At the GW (G₀W₀@PBEsol) level, ZrSiC2 (P6_3mc) shows a calculated smallest direct gap of 1.208 eV.
According to DFT-PBE, a 2D sheet of SnHfSeS3 (uniaxially strained in-plane by -1.6%, normal to a shortest lattice vector) (remark: doubtful: the gap is so narrow that the bands may be inverted) has a hole mass (harmonic mean over directions) of 0.379 m_e.
According to PET-OMAD-S (machine-learned potential), PbBr2 (P42/mnm) (remark: without LO-TO splitting) has a highest zone-center phonon frequency of 144 cm-1.
At the DFT-r2SCAN level, GeC2O6 (C2) shows a calculated band gap of 5.28 eV.
According to GW (G₀W₀@PBE), LuAlO3 (P3m1) (remark: doubtful: the result may have an error that comes from the set-up or the analysis) has a calculated band gap of 2.18 eV.
At the PET-OMAD-S (machine-learned potential) level, Pb3Si3C2 (P3m1) shows a lowest optical phonon at the zone centre (negative if imaginary) of -297.3 cm⁻¹.
At the DFT-PBE level, CoRuB2 (P2_1/m) (remark: doubtful: it includes the strain energy of another functional's geometry) shows a formation energy of -0.23 eV/atom.
According to DFT-PBE, SnZnN2 (F-43m) has an energy relative to the R3m order of 7.154 meV/atom.